DFT results

[hybrid DFT (HSE06)] monoclinic zirconia [P21/c, #14], vanadium-for-zirconium substitution, charge +2, spin 1/2, about C1 symmetry, nucleus: Zr with 7 O at 2.01 to 2.32 Å, 2.15 Å from the atom with the most spin (remark: not checked against measurements; a lower, rearranged state exists): quadrupole coupling eQVzz/h of ⁹¹Zr = -25.8 MHz, field-gradient asymmetry η = 0.83